Simulation summary

1. gas-phase abstraction reaction of SnCl2 with SiCl3 to give SnCl and SiCl4: PBE0-D3(BJ)//ωB97X-D3(BJ) enthalpy of reaction at 298 K -49.0 kJ mol⁻¹
2. protonolysis reaction Ga(C2H5)2(NH2)(g) + NH3(g) → Ga(C2H5)(NH2)2(g) + C2H6(g): CCSD(T)//ωB97X-D3(BJ) enthalpy of reaction at 298 K -53.9 kJ mol⁻¹
3. gas-phase oxidative addition Ru(acac)2(CO) + HI → RuH(acac)2I(CO), acac: acetylacetonate: PBE0-D3(BJ)//ωB97X-D3(BJ) (remark: the same calculation in ωB97M-V missed its lab check on transition metals' reaction enthalpies; a species has a lower, rearranged form) enthalpy of reaction at 298 K -9.3 kJ mol⁻¹
4. vapor-phase conversion of Co(CH2CHCH2)(CO)3 and SiCl4 into CoCl(CO)3 and SiCl3CH2CHCH2 by exchange of ligands: ωB97M-V//ωB97X-D3(BJ) (remark: not checked against measurements) enthalpy of reaction at 298 K -14.8 kJ mol⁻¹, Gibbs free energy of reaction at 100 °C and 1 bar -40.5 kJ mol⁻¹, Gibbs free energy of reaction at 200 °C and 1 bar -46.4 kJ mol⁻¹, Gibbs free energy of reaction at 300 °C and 1 bar -52.3 kJ mol⁻¹, Gibbs free energy of reaction at 400 °C and 1 bar -58.0 kJ mol⁻¹